CsCl-type RuSi (Pm3̄m, #221) by DFT (PBEsol) => heat of formation -0.72 eV/atom; vs experiment: RuSi (phase not stated): formation enthalpy = -67 kJ/mol (298 K)
TiNi₆Si₄ (P6̄m2, #187) by DFT (r2SCAN) => heat of formation -0.59 eV/atom